Simulation summary

According to SCAN, Ge2SbGaTe5 in P3m1 (ordering with P3m1 symmetry, 30% of pairs unlike) (remark: doubtful: it includes the strain energy of another functional's geometry) has an energy relative to the P3m1 order with 20% unlike pairs of 3.788 meV/atom. At the Stillinger-Weber (force field) level, Cd2Hg3ZnTe6 in P3m1 (ordering with P3m1 symmetry, 40% of pairs unlike) shows an energy relative to the P3m1 order with 20% unlike pairs of 0.021 meV/atom.